Formula  Space group  Case  expt.  Theory  Remark  Largest spin moment on one atom [μB]
(11-20)-oriented CaPuO4 surface  R-3m  7.7-Å-thick slab  -  DFT-r2SCAN  -  2.659
NiSe2O5  C2/c  -  -  DFT-r2SCAN  -  1.702
RbFeGaF6  P312  -  -  DFT-r2SCAN  -  3.605
Hf4VS8Se2  Cm  two-dimensional (2D) nanosheet, 2-layer-thick film  -  HSE06+D3(BJ)  -  1.123
VWO5  P1  -  -  HSE12  -  1.034
(100)-oriented iron(II) sulphate surface  Pmn21  11.9-Å-thick slab  -  DFT-HSE06  not the ground state; doubtful: the result may have an error that comes from the set-up or the analysis  3.587
(101)-oriented ReCr2O6 surface  P42/mnm  8.0-Å-thick slab  -  vdW-DF-C09  -  2.819
wolframite-type magnesium wolframate  -  Re_W center, sublattice concentration 1/4  -  r2SCAN+D3(BJ)  doubtful: differences from other cells or methods may come from unequal k-meshes, smearings or other settings  0.460
CuAlF6  R-3  (11-20) surface, 4.8 Å film  -  DFT-r2SCAN  -  0.083
CdSnZn2Te4  I-4  In_Cd center, sublattice concentration 1/4  -  PBE0  -  0.249
(100)-oriented CsCuF3 surface  P4/mbm  6.4-Å-thick slab  -  DFT-r2SCAN  doubtful  0.763
CrGaSe3  P21/m  sheet, 2 layers  -  DFT-HSE06  -  3.144
AsNbO4  P-1  neutral Cu interstitial, 36-atom cell  -  r2SCAN+D3(BJ)  -  0.181
MnHgC4N4S4  I-4  -  -  AM05  -  3.788
Ni3Fe  P63/mmc  -  Fe0.25Ni0.75 (Pm-3m): ordered moment 3.1 μB (single crystal, for Fe, 300 K, atomically ordered, neutron scattering)  DFT-HSE06  -  3.460
(10-11)-oriented CdCo2F6 surface  P-31m  13.2-Å-thick slab  -  r2SCAN+rVV10  -  2.696
Fe3PtPdNi3  P4mm  Cu_Pd center, sublattice concentration 1/4  -  DFT-HSE06  -  3.436
Ca2CuAgCoO2S2  I-4m2  -  -  DFT-r2SCAN  doubtful  2.196
RuAgBi2O6  R3  -  -  r2SCAN+rVV10  -  1.630
(11-20)-oriented FrRhF6 surface  R-3  4.0-Å-thick slab  -  DFT-r2SCAN  -  1.124
MnCrF5  C2/c  -  -  DFT-PBEsol  -  4.199
(100)-oriented Li3UO4 surface  I4/mmm  6.7-Å-thick slab  -  DFT-PBEsol  -  0.927
chromium oxytrifluoride  P41  -  -  BEEF-vdW  -  1.050
Mg2MoInO6  R3  -  -  DFT-r2SCAN  -  0.622